Computed values

r2SCAN run on Dy2Tm3S6 (C2/m), (10-1) surface finished: r2SCAN-calculated energy of nondissociative adsorption of NH3 = -1.04 eV
the study of adsorption in BEEF-vdW (on RPBE's structures) run on Co21Ge2B6 (Fm-3m), (111) surface finished: standard deviation of the hydrogen adsorption energy over the BEEF-vdW ensemble = 0.09 eV, standard deviation of the sulfur adsorption energy over the BEEF-vdW ensemble = 0.29 eV, σ_BEEF-vdW(ΔE_ads(H) − ΔE_ads(S)) = 0.22 eV